Formula, Space group, Case, Functional, Remark, Result
Na₂Ga₂GeS₆, Fdd2, "silicon atom occupying a germanium lattice site (Si_Ge), 1 in 4", DFT-HSE06, -, energy of substitution -1.05 eV
AgInSbS₄, Imma, -, DFT (LDA), -, DOS within ~0.4 eV of E_F 0.314 states/eV per atom
TiNbCN, P4mm, "neutral missing titanium atom (v_Ti) (next to 5 C and 1 N), 32-atom cell", DFT-r2SCAN, -, mean radial displacement of the defect's first coordination shell (positive outward) 0.051 Å; largest atomic shift in the host crystal 0.114 Å
Cs2RuCl6, Fm-3m, "(110) surface, 7.2 Å film", DFT-HSE06, -, calculated band gap 1.77 eV
Cs₂NbOCl₅, I4mm, "bromine atom occupying a chlorine lattice site (Br_Cl) (site 1 of 2), 1 in 20", DFT-PBEsol, -, energy of substitution 0.37 eV
Fe4Co6Ni5Pd, P1, -, MACE-MPA-0 (machine-learned potential), "doubtful: the cells may differ in a second way, such as a distortion that only some of them made, so their differences needn't come from the stated change", Fe₂Co₃Ni₃–Fe₂Co₃Pd₃ mixing energy (C2/m endmembers as reference) 12.75 meV per atom
HfSeTe, P3̄m1, "2D sheet, 1 layer", vdW-DF2, doubtful, CBM depth below vacuum 4.88 eV
NbCo₂Te₃, P2₁/m, -, DFT-HSE06, -, DOS within ~0.4 eV of E_F 0.171 states/eV per atom; spin polarization around the Fermi energy -13.63 %; maximum site-projected spin moment 1.944 Bohr magnetons
TaAs, I4₁md, "silver atom occupying a tantalum lattice site (Ag_Ta), 1 in 18", DFT-PBEsol, -, energy of substitution 3.37 eV
SrYAgSTe2, Cmcm, "(010) surface, 7.1 Å film", DFT-HSE06, -, calculated direct band gap 1.783 eV
La₃PtCu(010) slab, C2/m, 4.0 Å film, DFT-HSE06, -, vacuum work function 2.52 eV
CaCuF₅, C2/c, "oxygen atom occupying a fluorine lattice site (O_F) (site 1 of 3), 10% O", PBEsol+D3, "not the ground state; doubtful: the moment doesn't fit the electron count, so bands are partly filled on this k-mesh", net spin magnetic moment per cell 3.8 Bohr magnetons; maximum site-projected spin moment 0.800 Bohr magnetons